the product complex of the gas-phase silylation YCp3 + SiH4 → Y(SiH3)Cp2 + CpH, singlet / PBE0-D3(BJ)//ωB97X-D3(BJ) (remark: not checked against measurements) / H(298 K) − ΣH(free reactants, 298 K) 88.9 kJ mol⁻¹
CHCHCHCHCCH adsorbed on Cu(111) / RPBE//rev-vdW-DF2 (remark: the same calculation in rev-vdW-DF2 missed its lab check) / ΔEf [CH4(g)/H2(g) reference] 10.76 eV